First-principles data

PtMgIn in F-43m
functional: RPA@r2SCAN
energy of mixing from PtIn2 and PtMg2 in the Fm-3m structure: -33.64 meV/atom